Simulation summary

crystal & space group & functional & result \\
\hline
CaIn2SnCl6 & R3, no. 146 & r2SCAN+rVV10 & mean Bader basin volume (Ca) 13.4 Å³; mean Bader basin volume (In) 32.5 Å³; mean Bader basin volume (Sn) 23.2 Å³; mean Bader basin volume (Cl) 32.1 Å³ \\
Rb2TlVOF5 & I4mm, no. 107 & r2SCAN+U shifted to the HSE06 gap & onset of direct absorption at 1 per μm 5.30 eV; calculated onset above band gap 1.09 eV; onset of direct absorption at 10 per μm 6.69 eV; direct absorption at 589 nm 0.00 per μm; efficiency of an ideal solar cell 0.5 μm thick by direct absorption 0.0 % \\
LiCr2TiSe6 & P-3m1 & r2SCAN+rVV10 & field gradient Vzz (Li) -0.02 ×10²¹ V/m²; field gradient Vzz (Cr) -0.13 ×10²¹ V/m²; field gradient's asymmetry (Cr) 0.00; quadrupole coupling size (Cr) 0.486 MHz; highest NQR line (Cr) 0.243 MHz; field gradient Vzz (Ti) -1.71 ×10²¹ V/m² \\
NiPt2In4 & R-3m & r2SCAN & field gradient Vzz (Ni) -5.08 ×10²¹ V/m²; field gradient's asymmetry (Ni) 0.00; quadrupole coupling size (Ni) 19.9 MHz; highest NQR line (Ni) 9.95 MHz \\